compound	space group	case	method	remark	result
Sn₂TiO₄	P4₂/mbc, No. 135	Bi substituting for Ti, 1 in every 4 substituted	DFT-PBE	doubtful	net spin moment of the cell 0.000 μB; largest spin moment on one atom 0.000 μB
BiSb₃Te₆	-	free-standing 2D crystal	CHGNet 0.3.0 (machine-learned potential)	-	energy of mixing from Sb2Te3 and Bi2Te3 as such sheets -10.42 meV/atom